Simulation summary

With r²SCAN, we obtain for NdNiIn4 (No. 63) an average atomic basin volume of neodymium from Bader analysis of 22.2 Å3, an average atomic basin volume of nickel from Bader analysis of 16.4 Å3 and an average atomic basin volume of indium from Bader analysis of 23.9 Å3. With r2SCAN+rVV10, we obtain for ordered SrTe0.5S0.5 (No. 166) an average atomic basin volume of strontium from Bader analysis of 19.8 Å3, an average atomic basin volume of tellurium from Bader analysis of 49.6 Å3 and an average atomic basin volume of sulfur from Bader analysis of 38.2 Å3. With r²SCAN, we obtain for Rb2CaV2O7 (No. 14) an average atomic basin volume of rubidium from Bader analysis of 25.8 Å3, an average atomic basin volume of calcium from Bader analysis of 12.1 Å3, an average atomic basin volume of vanadium from Bader analysis of 7.5 Å3 and an average atomic basin volume of oxygen from Bader analysis of 17.9 Å3. Calculations on Mg2VO4 (No. 141) with r2SCAN+U yield an average atomic basin volume of magnesium from Bader analysis of 4.5 Å3, an average atomic basin volume of vanadium from Bader analysis of 8.2 Å3 and an average atomic basin volume of oxygen from Bader analysis of 13.8 Å3. Calculations on Bi4InTe7 (No. 164) with r2SCAN+rVV10 yield an average atomic basin volume of bismuth from Bader analysis of 27.4 Å3, an average atomic basin volume of indium from Bader analysis of 22.7 Å3 and an average atomic basin volume of tellurium from Bader analysis of 39.5 Å3. With r²SCAN, we obtain for Pd7SnAs2Te2 (No. 139) an average atomic basin volume of palladium from Bader analysis of 17.5 Å3, an average atomic basin volume of tin from Bader analysis of 15.8 Å3, an average atomic basin volume of arsenic from Bader analysis of 19.8 Å3 and an average atomic basin volume of tellurium from Bader analysis of 26.9 Å3. With r2SCAN+rVV10, we obtain for LuICl2 (No. 12) an average atomic basin volume of lutetium from Bader analysis of 13.8 Å3, an average atomic basin volume of iodine from Bader analysis of 49.9 Å3 and an average atomic basin volume of chlorine from Bader analysis of 32.7 Å3. Calculations on LiIn2PaSe4 (No. 10) with r2SCAN+rVV10 yield an average atomic basin volume of lithium from Bader analysis of 4.1 Å3, an average atomic basin volume of indium from Bader analysis of 27.6 Å3, an average atomic basin volume of protactinium from Bader analysis of 20.2 Å3 and an average atomic basin volume of selenium from Bader analysis of 33.5 Å3.